DFT results

DFT-PBEsol predicts that TaNbC in P3m1 has an elastic Debye temperature of 456.8 K.
DFT-PBEsol predicts that Al2IrRh in P4/mmm, no. 123 has an elastic Debye temperature of 436.6 K.
DFT-PBEsol predicts that AlGaP2 in P3m1, no. 156 has an elastic Debye temperature of 465.7 K.
DFT (r2SCAN) predicts that CTaV in P3m1, no. 156 has an elastic Debye temperature of 487.6 K.
DFT (LDA) predicts that Ba2IP in R-3m, no. 166 has an elastic Debye temperature of 186.4 K.
DFT (r2SCAN) predicts that AgGeLi in P63/mmc, no. 194 has an elastic Debye temperature of 241.0 K.
DFT-PBEsol predicts that N2NbTi in P-6m2, no. 187 has an elastic Debye temperature of 796.1 K.
DFT-PBEsol predicts that Cd2MgTe3 in P3m1, no. 156 has an elastic Debye temperature of 165.8 K.
DFT-PBEsol gives AlB2-type NbB2 in P6/mmm (at 4 GPa) an elastic Debye temperature of 901.0 K. As measured, NbB2 (P6/mmm) at ambient pressure has a Debye temperature of 720 K (300 K).
DFT-PBEsol predicts that B3N2P in I-4m2, no. 119 has an elastic Debye temperature of 1451 K.
DFT-PBEsol gives CuTa2W in P4/mmm, no. 123 an elastic Debye temperature of 281.8 K.
DFT-PBEsol gives anatase O2Ti (at a pressure of 7.5 GPa) an elastic Debye temperature of 581.7 K. Experiment gives O2Ti (phase not stated) at ambient pressure a Debye temperature of 760 K (limit as T approaches 0 K).
DFT (r2SCAN) gives AgPdSn2 in P-3m1, no. 164 an elastic Debye temperature of 193.4 K.
DFT (LDA) gives Be2TeS in P-4m2 an elastic Debye temperature of 452.3 K.
DFT-PBEsol predicts that GeMgN2 in R3m, no. 160 (ε_biax = +2.4% in the (0001) plane) has an elastic Debye temperature of 568.1 K.
DFT-PBEsol gives La2SSe2 in P-3m1, no. 164 (remark: doubtful: it relaxed to a cell whose proportions differ from the given one's by over 8%) an elastic Debye temperature of 162.4 K.